ullmannite-type NiSbSe was studied in DFT-r2SCAN, where its Ni 3d orbital occupancy per atom equals 8.8, its occupied Ni 3d band centre relative to E<sub>F</sub> equals -2.29 eV, its Sb 5s orbital occupancy per atom equals 1.8, its occupied Sb 5s band centre relative to E<sub>F</sub> equals -9.49 eV, its Sb 5p orbital occupancy per atom equals 3.1 and its occupied Sb 5p band centre relative to E<sub>F</sub> equals -3.81 eV.
Ti<sub>3</sub>Co<sub>5</sub>P<sub>4</sub> [Pm, monoclinic] was studied in DFT-r2SCAN, where its Ti 3d orbital occupancy per atom equals 3.1, its occupied Ti 3d band centre relative to E<sub>F</sub> equals -2.57 eV, its Co 3d orbital occupancy per atom equals 7.9, its occupied Co 3d band centre relative to E<sub>F</sub> equals -2.34 eV, its P 3p orbital occupancy per atom equals 3.8 and its occupied P 3p band centre relative to E<sub>F</sub> equals -5.37 eV.
Within r2SCAN+U, KSr2PuO5 [Immm] is found to have a K 3p orbital occupancy per atom of 6.0, a K 3p-band center vs. VBM (occupied states) of -13.21 eV, a Pu 6d orbital occupancy per atom of 1.6, a Pu 6d-band center vs. VBM (occupied states) of -3.01 eV, a Pu 5f orbital occupancy per atom of 4.7 and a Pu 5f-band center vs. VBM (occupied states) of -1.42 eV.
Within r2SCAN+U, Sr3CoNbO7 [Cm] is found to have a Co 3d orbital occupancy per atom of 6.8, a Co 3d-band center vs. VBM (occupied states) of -4.72 eV, a Nb 4d orbital occupancy per atom of 2.6, a Nb 4d-band center vs. VBM (occupied states) of -5.27 eV, an O 2p orbital occupancy per atom of 5.1 and an O 2p-band center vs. VBM (occupied states) of -2.98 eV.
SrPtAu2In [Imm2] was studied in DFT-r2SCAN, where its Pt 5d orbital occupancy per atom equals 9.3, its occupied Pt 5d band centre relative to E<sub>F</sub> equals -2.81 eV, its Au 5d orbital occupancy per atom equals 9.7, its occupied Au 5d band centre relative to E<sub>F</sub> equals -4.52 eV, its In 5s orbital occupancy per atom equals 1.4 and its occupied In 5s band centre relative to E<sub>F</sub> equals -5.60 eV.
Hf3Zr3CrBi2 [P-62m] was studied in DFT-r2SCAN, where its Bi 6s orbital occupancy per atom equals 1.6, its occupied Bi 6s band centre relative to E<sub>F</sub> equals -11.90 eV, its Bi 6p orbital occupancy per atom equals 3.6 and its occupied Bi 6p band centre relative to E<sub>F</sub> equals -3.62 eV.
Within r2SCAN+U, MnTaNbO<sub>6</sub> [P2<sub>1</sub>2<sub>1</sub>2, orthorhombic] is found to have an O 2p orbital occupancy per atom of 4.9 and an O 2p-band center vs. VBM (occupied states) of -3.67 eV.
Within DFT-r2SCAN, NaHfO(PO<sub>4</sub>) [C2/c, monoclinic] is found to have a Hf 5d orbital occupancy per atom of 1.7, a Hf 5d-band center vs. VBM (occupied states) of -3.35 eV, a P 3p orbital occupancy per atom of 1.0, a P 3p-band center vs. VBM (occupied states) of -5.60 eV, an O 2p orbital occupancy per atom of 5.0 and an O 2p-band center vs. VBM (occupied states) of -2.80 eV.
YNbGe [I4/mmm, tetragonal] was studied in DFT-r2SCAN, where its Ge 4p orbital occupancy per atom equals 3.1 and its occupied Ge 4p band centre relative to E<sub>F</sub> equals -2.51 eV.
SrMg2Au2Zn2 [R-3m] was studied in DFT-r2SCAN, where its Au 5d orbital occupancy per atom equals 9.8, its occupied Au 5d band centre relative to E<sub>F</sub> equals -5.09 eV, its Zn 3d orbital occupancy per atom equals 10 and its occupied Zn 3d band centre relative to E<sub>F</sub> equals -7.51 eV.
La<sub>2</sub>MnAl<sub>3</sub> [R-3m, rhombohedral] was studied in DFT-r2SCAN, where its Al 3p orbital occupancy per atom equals 2.2 and its occupied Al 3p band centre relative to E<sub>F</sub> equals -2.46 eV.
Within DFT-r2SCAN, Pd<sub>6</sub>InSb<sub>2</sub> [P-62m, hexagonal] is found to have a Sb 5s orbital occupancy per atom of 1.6, an occupied Sb 5s band centre relative to E<sub>F</sub> of -10.18 eV, a Sb 5p orbital occupancy per atom of 3.2 and an occupied Sb 5p band centre relative to E<sub>F</sub> of -4.47 eV.
Within DFT-r2SCAN, Ti7Sn4 [R-3m] is found to have a Ti 3d orbital occupancy per atom of 2.9, an occupied Ti 3d band centre relative to E<sub>F</sub> of -1.47 eV, a Sn 5s orbital occupancy per atom of 1.4, an occupied Sn 5s band centre relative to E<sub>F</sub> of -8.00 eV, a Sn 5p orbital occupancy per atom of 3.2 and an occupied Sn 5p band centre relative to E<sub>F</sub> of -2.94 eV.
RbSnCl<sub>3</sub> [Pnma, orthorhombic] was studied in r2SCAN+rVV10, where its Rb 4p orbital occupancy per atom equals 6.0, its Rb 4p-band center vs. VBM (occupied states) equals -9.48 eV, its Sn 5s orbital occupancy per atom equals 1.9, its Sn 5s-band center vs. VBM (occupied states) equals -4.32 eV, its Sn 5p orbital occupancy per atom equals 1.4 and its Cl 3p orbital occupancy per atom equals 5.5.
Within DFT-r2SCAN, NiAuSb<sub>2</sub> [P-3m1, trigonal] is found to have a Ni 3d orbital occupancy per atom of 8.9, an occupied Ni 3d band centre relative to E<sub>F</sub> of -2.10 eV, an Au 5d orbital occupancy per atom of 9.7, an occupied Au 5d band centre relative to E<sub>F</sub> of -4.99 eV, a Sb 5s orbital occupancy per atom of 1.8 and an occupied Sb 5s band centre relative to E<sub>F</sub> of -9.56 eV.
LaMg<sub>2</sub>P<sub>2</sub> [P-3m1, trigonal] was studied in DFT-r2SCAN, where its La 5d orbital occupancy per atom equals 2.3, its La 4f orbital occupancy per atom equals 0.2, its occupied La 4f band centre relative to E<sub>F</sub> equals -2.61 eV, its P 3p orbital occupancy per atom equals 4.5 and its occupied P 3p band centre relative to E<sub>F</sub> equals -3.65 eV.
Within r2SCAN+rVV10, TaCl<sub>5</sub> [C2/m, monoclinic] is found to have a Ta 5d orbital occupancy per atom of 3.3, a Cl 3p orbital occupancy per atom of 5.3 and a Cl 3p-band center vs. VBM (occupied states) of -1.81 eV.
Within DFT-r2SCAN, Y2IrAgC [P4/mmm] is found to have a C 2p orbital occupancy per atom of 3.4 and an occupied C 2p band centre relative to E<sub>F</sub> of -4.20 eV.
Within DFT-r2SCAN, CdZn(SCN)4 [I-4] is found to have a Cd 4d orbital occupancy per atom of 10, a Cd 4d-band center vs. VBM (occupied states) of -7.40 eV, a Zn 3d orbital occupancy per atom of 9.9, a Zn 3d-band center vs. VBM (occupied states) of -4.87 eV, a C 2p orbital occupancy per atom of 2.1 and a C 2p-band center vs. VBM (occupied states) of -3.79 eV.
Hf<sub>8</sub>RuTe<sub>6</sub> [Pmmn, orthorhombic] was studied in DFT-r2SCAN, where its Te 5p orbital occupancy per atom equals 4.3 and its occupied Te 5p band centre relative to E<sub>F</sub> equals -3.91 eV.
LiAc<sub>2</sub>RuO<sub>6</sub> [C2/m, monoclinic] was studied in DFT-r2SCAN, where its Ac 6d orbital occupancy per atom equals 1.0, its Ac 6d-band center vs. VBM (occupied states) equals -3.14 eV, its Ac 5f orbital occupancy per atom equals 0.4, its Ac 5f-band center vs. VBM (occupied states) equals -2.73 eV, its Ru 4d orbital occupancy per atom equals 5.5 and its Ru 4d-band center vs. VBM (occupied states) equals -4.20 eV.
Within DFT-r2SCAN, Ni<sub>6</sub>SiS<sub>2</sub> [I4mm, tetragonal] is found to have a Ni 3d orbital occupancy per atom of 8.9, an occupied Ni 3d band centre relative to E<sub>F</sub> of -2.34 eV, a Si 3p orbital occupancy per atom of 3.1, an occupied Si 3p band centre relative to E<sub>F</sub> of -5.36 eV, a S 3p orbital occupancy per atom of 4.6 and an occupied S 3p band centre relative to E<sub>F</sub> of -5.69 eV.
TiNb2Ir [Ama2] was studied in DFT-r2SCAN, where its Ti 3d orbital occupancy per atom equals 2.8, its occupied Ti 3d band centre relative to E<sub>F</sub> equals -1.60 eV, its Nb 4d orbital occupancy per atom equals 4.3, its occupied Nb 4d band centre relative to E<sub>F</sub> equals -2.20 eV, its Ir 5d orbital occupancy per atom equals 7.8 and its occupied Ir 5d band centre relative to E<sub>F</sub> equals -3.39 eV.
Sr<sub>2</sub>Pt<sub>4</sub>ZnSb<sub>3</sub> [P-4m2, tetragonal] was studied in DFT-r2SCAN, where its Pt 5d orbital occupancy per atom equals 9.2, its occupied Pt 5d band centre relative to E<sub>F</sub> equals -3.54 eV, its Zn 3d orbital occupancy per atom equals 10, its occupied Zn 3d band centre relative to E<sub>F</sub> equals -7.50 eV, its Sb 5s orbital occupancy per atom equals 1.7 and its occupied Sb 5s band centre relative to E<sub>F</sub> equals -10.27 eV.
Cs<sub>2</sub>PbZnCl<sub>6</sub> [Fm-3m, cubic] was studied in r2SCAN+rVV10, where its Cs 5p orbital occupancy per atom equals 6.0, its Cs 5p-band center vs. VBM (occupied states) equals -6.87 eV, its Pb 6s orbital occupancy per atom equals 1.9, its Pb 6s-band center vs. VBM (occupied states) equals -6.15 eV, its Pb 6p orbital occupancy per atom equals 1.3 and its Zn 3d orbital occupancy per atom equals 10.
Within DFT-r2SCAN, Ag<sub>5</sub>InSn<sub>2</sub> [I4/mmm, tetragonal] is found to have a Sn 5s orbital occupancy per atom of 1.6, an occupied Sn 5s band centre relative to E<sub>F</sub> of -7.21 eV, a Sn 5p orbital occupancy per atom of 3.0 and an occupied Sn 5p band centre relative to E<sub>F</sub> of -3.33 eV.
C<sub>13</sub>H<sub>14</sub>CdCl<sub>2</sub>N<sub>2</sub> [P2/c, monoclinic] was studied in r2SCAN+rVV10, where its C 2p orbital occupancy per atom equals 2.8, its C 2p-band center vs. VBM (occupied states) equals -5.07 eV, its Cl 3p orbital occupancy per atom equals 5.7 and its Cl 3p-band center vs. VBM (occupied states) equals -2.26 eV.
Sc<sub>2</sub>PtAuGa<sub>4</sub> [Amm2, orthorhombic] was studied in DFT-r2SCAN, where its Sc 3d orbital occupancy per atom equals 1.8, its occupied Sc 3d band centre relative to E<sub>F</sub> equals -2.22 eV, its Pt 5d orbital occupancy per atom equals 8.9, its occupied Pt 5d band centre relative to E<sub>F</sub> equals -4.06 eV, its Au 5d orbital occupancy per atom equals 9.4 and its occupied Au 5d band centre relative to E<sub>F</sub> equals -5.90 eV.
Within DFT-r2SCAN, Ti<sub>2</sub>Ni<sub>2</sub>Zn [P4/mbm, tetragonal] is found to have a Ti 3d orbital occupancy per atom of 3.1, an occupied Ti 3d band centre relative to E<sub>F</sub> of -2.06 eV, a Ni 3d orbital occupancy per atom of 8.8, an occupied Ni 3d band centre relative to E<sub>F</sub> of -2.54 eV, a Zn 3d orbital occupancy per atom of 9.9 and an occupied Zn 3d band centre relative to E<sub>F</sub> of -7.11 eV.
Within r2SCAN+rVV10, Na<sub>3</sub>BaSr<sub>2</sub>Sb<sub>3</sub> [Amm2, orthorhombic] is found to have a Ba 5p orbital occupancy per atom of 6.0, a Ba 5p-band center vs. VBM (occupied states) of -13.43 eV, a Sb 5s orbital occupancy per atom of 1.8, a Sb 5s-band center vs. VBM (occupied states) of -7.97 eV, a Sb 5p orbital occupancy per atom of 4.9 and a Sb 5p-band center vs. VBM (occupied states) of -1.08 eV.
La<sub>5</sub>Al<sub>3</sub> [I4/mcm, tetragonal] was studied in DFT-r2SCAN, where its La 5d orbital occupancy per atom equals 2.2, its occupied La 5d band centre relative to E<sub>F</sub> equals -1.31 eV, its La 4f orbital occupancy per atom equals 0.1, its occupied La 4f band centre relative to E<sub>F</sub> equals -0.80 eV, its Al 3p orbital occupancy per atom equals 2.1 and its occupied Al 3p band centre relative to E<sub>F</sub> equals -1.20 eV.
BaPt<sub>6</sub>B<sub>4</sub> [P-3m1, trigonal] was studied in DFT-r2SCAN, where its Ba 5p orbital occupancy per atom equals 6.0, its occupied Ba 5p band centre relative to E<sub>F</sub> equals -13.05 eV, its Pt 5d orbital occupancy per atom equals 8.9, its occupied Pt 5d band centre relative to E<sub>F</sub> equals -3.39 eV, its B 2p orbital occupancy per atom equals 2.6 and its occupied B 2p band centre relative to E<sub>F</sub> equals -4.72 eV.